Computed values

- In2AlGaB2P6 (space group P1): HSE06 calculated minimum vertical band gap 1.468 eV
- monoclinic ZnSbO2I (space group P21/m, monoclinic): PBEsol calculated minimum vertical band gap 2.156 eV
- monoclinic Zn2Ba4Sb3P (space group Cm, monoclinic): PBEsol0 calculated minimum vertical band gap 1.669 eV
- tetragonal HgLiFrS2 (space group I-4m2, tetragonal), sheared by +2.25% between the [110] and [001] axes: PBEsol+SOC calculated minimum vertical band gap 1.016 eV
- triclinic Sn2CdZnP3As (space group P1, triclinic), (001)-plane biaxial strain: -1%: HLE16 calculated minimum vertical band gap 0.874 eV
- rhombohedral HgMgO2 (space group R-3m, rhombohedral), uniaxially strained by +2% along [1-100], zero transverse strain: HSE06 calculated minimum vertical band gap 3.683 eV, strain energy E_s 2.094 meV per atom, uniaxial stress (tension positive) 2.790 GPa
- trigonal Nb2LuK3O8 (space group P-3m1, trigonal): HSE06 calculated minimum vertical band gap 6.080 eV
- rhombohedral ScK2RbCl6 (space group R-3, rhombohedral), +1% uniaxial strain parallel to [11-20]: HSE06 calculated minimum vertical band gap 5.903 eV